1. bare β-Si3N4(0001), band of the rock of CH3 bonded to N (mixed with the antisymmetric N-C stretch of CH3 bonded to N; the 3rd highest in wavenumber of 3 such; one mode per cell) at the reacting site after the step SiMe3(NMe2) → SiMe3* + NMe2*, 1.5 nm² cell: DFT (PBEsol) (remark: not checked against measurements; the product may have lower forms; rough, from few k-points) infrared band strength per cell, summed over the two in-plane axes 2.9 km/mol
2. H_i in a-Ga-Sn-O (Ga:Sn = 1:1): r2SCAN meta-GGA (remark: a learned potential made the glass; not checked against measurements; leaves out levels buried in the valence band; some of its traps are shallow in r2SCAN, and may ionise in a larger cell) σ across sites of the filled Kohn–Sham defect level (charge -1), hydroxyl with a trapped electron pair 0.36 eV
3. the reaction SiCl4* → SiCl3* + Cl* on Co/Si-terminated CoSi(100) precovered with 1.3 iPr-amd per nm², 1.56 nm² cell, iPr-amd: N,N'-diisopropylacetamidinate: RPBE//rev-vdW-DF2 (remark: DFT didn't follow the whole path; the reactant is unbound in this method, so this means little) forward barrier E$_a$,fwd, referenced to the adsorbed reactant 0.76 eV
4. orthorhombic Hf$_{0.5}$Zr$_{0.5}$O$_2$ sandwiched between two TiN(111) electrodes, O atom (bonded to 1 Zr at 2.02 Å and 3 Ti at 2.07 to 2.12 Å; 2.9 Å from the defect's centre; 1.1 Å outside the electrode's outer plane that the polarization points towards) at Cl on O's site (1.6 Å into the orthorhombic Hf0.5Zr0.5O2 from the electrode's outer plane that the polarization points towards) in a stack: r²SCAN ΔSCF (remark: atoms' shifts narrowly missed their lab check; one small model of the interface; includes a wider rearrangement of the stack; atoms move off their sites; the stack's own moments are left out; the shift's zero is unsure by a few tenths of an eV) O 1s CLS referenced to the mean line 3 to 5.5 Å from the electrode in the orthorhombic Hf$_{0.5}$Zr$_{0.5}$O$_2$ without the defect -0.25 eV
5. breaking of the Si–N bond by two molecules of aqueous HF in a Si(NHSiH$_3$)(NH$_2$)$_2$-NHSiH$_3$ cluster representing silicon nitride, extra explicit H2O: 3, etchant: 1 mol/L, preassociated, mechanism: associative: LC-ωPBE-D3(BJ)/SMD//B3LYP-D4 (remark: this method missed its lab check; probably overstates the barrier, as another protonated group would leave first; ωB97M-V's Si-N barriers are far below those from measured etch rates) Gibbs energy of activation at 25 °C taken as the largest increase from the reactants or any preceding minimum 51.0 kJ mol⁻¹, decadic logarithm of the Eyring–Polanyi rate per bond in s⁻¹ at 25 °C with the pre-formed etchant complex at 1 mol dm⁻³ 3.9
6. baddeleyite (zirconia), gold-on-zirconium substitution (AuZr), M$_{tot}$ = 0 μ_B at q = +1, M$_{tot}$ = 1 μ_B at q = 0: HISS (remark: one charge is never the lowest (negative U); such values missed their lab check) vertical emission energy for radiative electron capture at charge state +1 1.08 eV
7. reaction Ni(tmeda)Cl* → Ni(tmeda)* + Cl* on Ni(111), tmeda: tetramethylethylenediamine: RPBE//rev-vdW-DF2 forward barrier E$_a$,fwd, referenced to the adsorbed reactant 0.04 eV
8. wurtzite zinc oxide, platinum-on-zinc substitution (PtZn), q = -1, spin 1/2, with off-center relaxation of Pt, defects at 1×10²⁶ m⁻³, phonon-electron scattering omitted: PBEsol (partly with r²SCAN force constants) + T-matrix and Boltzmann transport (remark: the same calculation in r2SCAN missed its lab check on dopants that give free carriers; the defect's scattering is probably a little low; leaves out scattering by the defect's spin or reorientation) mode-averaged phonon-defect scattering rate at ν = 1.5 THz 33 ns⁻¹, mode-averaged phonon-defect scattering rate at ν = 2 THz 100 ns⁻¹, mode-averaged phonon-defect scattering rate at ν = 3 THz 74 ns⁻¹, mode-averaged phonon-defect scattering rate at ν = 4 THz 67 ns⁻¹
9. ruthenium [P6$_3$/mmc], (0001) cleavage with Os replacing Ru atoms at the fracture plane, 3.95 Os atoms/nm² (1 per 4 primitive surface cells), charge-neutral supercell, cleaved between atomic layers 2.13 Å apart, Os on the relaxed cleavage surface: r2SCAN meta-GGA q$_{Bader}$(Os) -0.18 e, shortest Os-Ru interatomic distance 2.562 Å, Os height above the topmost host atom -0.03 Å
10. normal Al–O bond near the Al$_2$O$_3$/Ge interface on the (001) face, 0.9 Å into the amorphous Al2O3 from interface 1, the upper (001) face of Ge against Al2O3, total charge 0, reaction: Al-O + HF → Al-F + H-O: RPBE (remark: one path at one site in one model; the end is hardly a minimum; not checked against measurements) final-state energy relative to the isolated neutral site and gas-phase HF 1.12 eV
11. hafnium diboride [P6/mmm], K in solid solution, rich limits from the elemental reference phases or the onset of spontaneous vacancy formation, neglecting secondary compound phases: PBEsol on r²SCAN geometries (remark: the same calculation in r2SCAN missed its lab check; may not be converged with the cell's size; this route is in doubt) equilibrium activation energy for diffusion by the Hf vacancy mechanism, relative to its most stable site (Hf-rich limit) 11.10 eV, equilibrium activation energy for diffusion by the Hf vacancy mechanism, relative to its most stable site (B-rich limit) 7.87 eV
12. hydrogen-terminated Si(111) surface, reaction SnH4(g) + H* → SnH3* + H2(g) (exchange with a surface group; the molecule's Sn atom gives one of its own H atoms to the leaving group, and takes the surface's) at a surface Si atom, cell area 1.15 nm²: RPBE//r²SCAN+rVV10 (remark: not checked against measurements) binding energy of the reactant to the surface (negative if bound) 0.09 eV, net energy change from isolated reactants to isolated products -0.19 eV, energy of reaction with all products still adsorbed, relative to the isolated reactants -0.19 eV, energy required to desorb the gaseous product 0.00 eV
13. zb-ZnO supercell with Li substituted at 4.17% of the cation positions and 2.08% of the O positions emptied to compensate, fully relaxed, single Zn$_{46}$Li$_2$O$_{47}$ SQS: r2SCAN meta-GGA (remark: not checked against measurements) cell parameter a 4.557 Å
14. zinc-blende ZnS [F$\bar{4}$3m], phosphorus-on-sulfur substitution (PS), M$_{tot}$ = 0 μ_B at q = +1, M$_{tot}$ = 1 μ_B at q = 0: r2SCAN meta-GGA (remark: the spin is unsure; one charge would lose its carrier to a band; from an extrapolated curve; such values missed their lab check) reorganization energy in charge state +1, from the optimized geometry of charge state 0 0.27 eV
15. interstitial H in amorphous In2O3 (in cells of 150 atoms), H sitting 1.75 Å from the In it is bonded to, first O neighbour of H at 2.60 Å, defect in the -1 charge state: r2SCAN meta-GGA (remark: a learned potential made the glass; this method's wavenumbers just missed their lab check) highest harmonic vibrational frequency of H 1619 cm-1, Bader atomic charge of H -0.37 e
16. elementary step CH$_3$OH* → CH$_3$* + OH* on the Ir(211) surface precovered by acetylacetonate (1.6 per nm²), 1.82 nm² cell, acac: acetylacetonate: harmonic transition-state theory on RPBE//rev-vdW-DF2 (remark: the layer has a lower arrangement that the search missed; the barrier may be too high, as the path starts above the reactants' lowest state; the search may have missed a lower arrangement of the layer) log10 of the forward rate coefficient in s⁻¹ at 200 °C -3.0, log10 of the forward rate coefficient in s⁻¹ at 300 °C -0.2, log10 of the forward rate coefficient in s⁻¹ at 400 °C 1.8, lg(k$_{rev}$/s⁻¹) at 300 °C, site-normalised, unit coverages -9.7, log10 of the reactive sticking probability at 300 °C, assuming no blocking by the layer -15.5